DFT results

[r2SCAN with HSE06 band edges] quartz-type germanium(IV) oxide, substitutional Rh impurity at the Ge site (remark: such peaks were too low in GaN): PL band maximum ħω_max for radiative capture of a CBM electron in charge state +1 = 1.86 eV
[r2SCAN with HSE06 band edges] magnesium aluminium oxide spinel (space group Fd-3m), Si interstitial (remark: a lower state may be missing; an unsure finite-size correction; such peaks were too low in GaN): emission maximum assuming radiative hole capture by a center of charge +2 = 1.23 eV
[r2SCAN with HSE06 band edges] rhombohedral barium metatitanate (space group R3m), substitutional Au impurity at the Ba site (remark: such peaks were too low in GaN; this method missed its lab check on levels): emission maximum assuming radiative hole capture by a center of charge 0 = 1.02 eV
[r2SCAN with HSE06 band edges] Al8SbAs7 (space group F-43m), interstitial Mo, an ordered alloy (remark: a lower state may be missing; such peaks were too low in GaN): emission maximum assuming radiative hole capture by a center of charge 0 = 0.81 eV